Simulation summary

- Dy3WO6(BO3) in P6_3, No. 173: r2SCAN (remark: signs depend on the cell's orientation) electrooptic constant r33 1.69 pm/V, electrooptic constant r13 0.21 pm/V, electrooptic constant r41 -0.13 pm/V, electrooptic constant r51 -0.09 pm/V